{"compound": "cubic PbTiO₃", "space_group": "Pm-3m, cubic", "method": "PBE", "frequency of the lowest Γ-point optical mode (negative values denote imaginary frequencies) [cm⁻¹]": -197.5}
{"compound": "K₂TaBiO₆", "space_group": "P4/mmm, tetragonal", "method": "LDA", "frequency of the lowest Γ-point optical mode (negative values denote imaginary frequencies) [cm⁻¹]": -73.54}
{"compound": "ScSbSe₂Te", "system": "sheet, in-plane ε_xx = ε_yy = +0.5%", "method": "PBE", "frequency of the lowest Γ-point optical mode (negative values denote imaginary frequencies) [cm⁻¹]": 49.47}
{"compound": "AlB2-type ScB2", "space_group": "P6/mmm", "method": "PBE", "frequency of the lowest Γ-point optical mode (negative values denote imaginary frequencies) [cm⁻¹]": 413.8}
{"compound": "SiGe", "space_group": "P3m1", "system": "-1.5% uniaxial strain along [1-100]", "method": "GFN1-xTB (tight binding)", "frequency of the lowest Γ-point optical mode (negative values denote imaginary frequencies) [cm⁻¹]": 49.66}
{"compound": "spinel ZnCr₂S₄", "system": "under uniaxial strain of -1.5% in the [001] direction, other dimensions fixed", "method": "PET-OMat-S (machine-learned potential)", "frequency of the lowest Γ-point optical mode (negative values denote imaginary frequencies) [cm⁻¹]": 119.0}
{"compound": "AlTaN2O", "space_group": "C2/m", "method": "PBEsol", "frequency of the lowest Γ-point optical mode (negative values denote imaginary frequencies) [cm⁻¹]": -70.57}
{"compound": "GeSi9", "space_group": "Cm", "method": "Tersoff (force field)", "frequency of the lowest Γ-point optical mode (negative values denote imaginary frequencies) [cm⁻¹]": 145.3}
{"compound": "Sr2InSbO6", "space_group": "P4/mmm", "method": "MACE-MPA-0+D3(BJ) (machine-learned potential)", "frequency of the lowest Γ-point optical mode (negative values denote imaginary frequencies) [cm⁻¹]": 39.58}
{"compound": "CdZnF₄", "space_group": "Cmmm, orthorhombic", "system": "at 3 gigapascals", "method": "PBEsol", "remark": "doubtful", "frequency of the lowest Γ-point optical mode (negative values denote imaginary frequencies) [cm⁻¹]": -41.29}
{"compound": "CoNi3", "space_group": "P4/mmm", "method": "EAM (force field)", "frequency of the lowest Γ-point optical mode (negative values denote imaginary frequencies) [cm⁻¹]": 196.2}
{"compound": "Pb₄SnS₂Te₃", "space_group": "C2/m, monoclinic", "method": "LDA", "frequency of the lowest Γ-point optical mode (negative values denote imaginary frequencies) [cm⁻¹]": -37.53}